Computed values

Task: estimate the HSE06 result for Al4C3 (#12).
Answer: median ħω of optical transitions 6.883 eV

Task: estimate the r2SCAN+rVV10 result for a neutral Cu vacancy in Ba3RuCu2O9 (P-3m1) (30-atom cell, from the pure elements) (remark: doubtful: the cells may be in different spin or electronic states, so their differences needn't come from the stated change).
Answer: E_form 3.25 eV